Simulation summary

crystal  symmetry  system  functional  result
BaZnO2  P3_121  -  HSE06 with spin-orbit coupling  computed electronic band gap 3.93 eV
GaSbO2  P63/mmc  no spin  r2SCAN  average volume per atom 13.6 Å3/atom